Simulation summary

| formula | case | method | remark | result |
|---|---|---|---|---|
| (-111) surface of monoclinic HfO$_2$, originally clean, then Br-substituted (O replaced by 2 Br, 3.1 per nm²) | recoil ejection of HfBr from the surface, Hf at z$_{top}$ − 2.50 Å (z$_{top}$ = highest atom), HfBr kicked as one unit along the outward normal with its shared ligands, bonded to the surface via 4 Hf-O, 1 Hf-Br and 1 Br-Hf, A = 1.31 nm², T = 0 K, 27.44 eV recoil, single trajectory, fragment = kicked atoms + ligands that went with them − any that came off | r2SCAN molecular dynamics | - | rise of the departing fragment (at 275.31 fs) 6.52 Å |
| OH-bearing amorphous SiO$_2$ in reconstructed form, with HF added at 0.7 per nm² | recoil ejection of Si(OH)2 from the surface, 16.64 eV recoil of Si(OH)$_2$ as a whole along the outward surface normal, 2 Si-O bonds to the surface, Si 2.52 Å below the highest atom, 1.45 nm² cell, 0 K, single trajectory, departing fragment = kicked atoms plus any ligands still attached, minus any atoms that broke away | r2SCAN molecular dynamics | a learned potential made the glass | rise of the departing fragment (at 82.78 fs) 3.51 Å; rise of the departing fragment (at 103.35 fs) 4.00 Å; rise of the departing fragment (at 130.93 fs) 4.53 Å; rise of the departing fragment (at 162.43 fs) 5.02 Å |
| initially bare W(110), then modified (added H: 14.2 per nm²) | recoil ejection of WH from the surface, kick along the outward normal to the group WH as a whole with ligands that it shared with its neighbours, which has 10 W-W, 2 W-H and 2 H-W bonds to the surface and whose W lies 1.10 Å below the highest atom, 0.85 nm² cell at 0 K, one trajectory after a recoil of 11.74 eV, the departing fragment being the kicked atoms with any ligands that hung on them, less any that have broken away | r2SCAN molecular dynamics | - | rise of the departing fragment (at 164.26 fs) 3.51 Å; rise of the departing fragment (at 211.7 fs) 4.01 Å; rise of the departing fragment (at 263.62 fs) 4.51 Å |
| α-Al$_2$O$_3$(0001), clean to start with, with oxygen replaced by 2 fluorine atoms at 7.3 per nm² | recoil ejection of AlF from the surface, outward-normal kick to AlF (1× Al-O, 2× Al-F surface bonds, Al at −0.88 Å relative to the highest atom), 1.37 nm² cell area, 0 K, one trajectory, 8.51 eV recoil, fragment comprising the kicked atoms and ligands that remained bound to them, less any that dissociated | r2SCAN molecular dynamics | - | rise of the departing fragment (at 155.91 fs) 3.51 Å; rise of the departing fragment (at 251.57 fs) 4.01 Å |